Computed values

initially bare monoclinic HfO2(-111), then modified (O replaced by 2 F: 3.1 per nm²), recoil ejection of HfF from the surface, kick along the outward normal to the group HfF as a whole with ligands that it shared with its neighbours, which has 4 Hf-O, 2 Hf-F and 1 F-Hf bonds to the surface and whose Hf lies 1.78 Å below the highest atom, 1.31 nm² cell at 0 K
functional: HSE06 on r2SCAN geometries
remark: not checked against measurements
frozen-atom removal energy (to take neutral HfF far away with every atom frozen): 21.79 eV